First-principles data

samarium triiodide in Cmcm by r2SCAN+rVV10 -> formation energy from the elements -1.64 eV per atom [experimental value: SmI3 (R-3): formation enthalpy = -1.607 eV/atom (298 K)]
ordered Ta<sub>0.5</sub>Nb<sub>0.5</sub>Pt<sub>2</sub> in C2/m by r2SCAN -> formation energy from the elements -0.79 eV per atom
Ti7V2Sn2C8 in P-3m1 by r2SCAN -> formation energy from the elements -0.78 eV per atom
O13 Sc2 Zr5 in R3 by HSE06 -> formation energy from the elements -3.59 eV per atom
MoB2 in R-3m by r2SCAN -> formation energy from the elements -0.34 eV per atom [experimental value: MoB2 (hexagonal, P6/mmm): formation enthalpy = -96.2 kJ/mol (298 K)]
Al1 Cu1 P4 Si2 in I-42m by r2SCAN -> formation energy from the elements -0.37 eV per atom
ordered InSb<sub>0.5</sub>P<sub>0.5</sub> in I-42d by r2SCAN+rVV10 -> formation energy from the elements -0.26 eV per atom
Ti7N8 in P-43m by r2SCAN -> formation energy from the elements -1.81 eV per atom